| formula | system | theory | remark | result |
|---|---|---|---|---|
| amorphous indium zinc oxide with an atomic In:Zn ratio of 1:1 | In atom (bonded to 6 O; 2.71 Å from the defect) at interstitial H (charge +1; as a hydroxyl; nearest metals In at 2.6 Å, In at 2.7 Å, In at 2.7 Å, In at 2.8 Å and In at 2.9 Å) | r2SCAN | such values missed their lab check, which had only other elements; a learned potential made the glass; the sign means little, as η is near 1 | ¹¹⁵In quadrupolar coupling constant C_Q -220 MHz; electric-field-gradient (EFG) asymmetry η 0.99 |
| amorphous indium gallium oxide with an atomic In:Ga ratio of 1:1 | In atom (bonded to 5 O; 3.41 Å from the defect) at an O vacancy holding one H (charge -1; as H on metal; the missing O was bonded to 2 In and 1 Ga; nearest metals Ga at 1.9 Å, In at 2.3 Å, In at 2.5 Å, In at 3.6 Å and Ga at 3.7 Å) | r2SCAN | such values missed their lab check, which had only other elements; a learned potential made the glass; it may ionize in a larger cell; metals trap two of the electrons, and in HSE06 such forms are almost never as stable as charge +1; the sign means little, as η is near 1 | ¹¹⁵In quadrupolar coupling constant C_Q -103 MHz; electric-field-gradient (EFG) asymmetry η 0.90 |
| amorphous 4:1:1 indium-gallium-zinc oxide | In atom (bonded to 6 O; 2.76 Å from the defect) at an O vacancy holding two H (charge +2; as one H on metal and a hydroxyl; the missing O was bonded to 3 In; nearest metals In at 2.1 Å, In at 2.1 Å, In at 2.2 Å, In at 3.0 Å and In at 3.5 Å) | LAK on r²SCAN geometries | such values missed their lab check, which had only other elements; a learned potential made the glass; the structure isn't a minimum in HSE06 | ¹¹⁵In quadrupolar coupling constant C_Q -193 MHz |
| glassy In2O3 | In atom (bonded to 5 O; 3.65 Å from the defect) at two interstitial H from a split H2 (charge 0; as one H on metal and a hydroxyl; the metals nearest to either H are In at 1.7 Å, In at 2.7 Å, In at 2.8 Å, In at 2.9 Å and In at 3.2 Å) | r2SCAN | such values missed their lab check, which had only other elements; a learned potential made the glass; includes a lasting rearrangement of the glass | ¹¹⁵In quadrupolar coupling constant C_Q -96 MHz; electric-field-gradient (EFG) asymmetry η 0.69 |